DFT results

thermal-mode ALD Ru on Ru(0001) (precursor: RuOF₄, co-reactant: NH₃), doses: 10 Pa for 2 s then 100 Pa for 10 s, with 5 s purges / a mean-field microkinetic model on optB88-vdW//rev-vdW-DF2 (worse than guessing on published processes) (remark: this model missed its lab check; no growth of Ru, with solid RuO2 favoured; that may be false, as this functional puts deposition too far uphill) / net Ru gain per ALD cycle at a substrate temperature of 200 °C: 0.00 atoms/nm² / net Ru gain per ALD cycle at a substrate temperature of 300 °C: 0.00 atoms/nm²